Crystal	Functional	Remark	ΔE of reaction with adsorbates at infinite separation [eV]
dissociation of adsorbed Mo(NO) into Mo* and NO* on Mo(111)	optB88-vdW//rev-vdW-DF2	this method puts whole depositions too far uphill	-0.19
CH3CH(CH2)OH* → CH3C(CH2)OH* + H* on Ru(0001)	r²SCAN+rVV10//rev-vdW-DF2	not checked against measurements	-0.51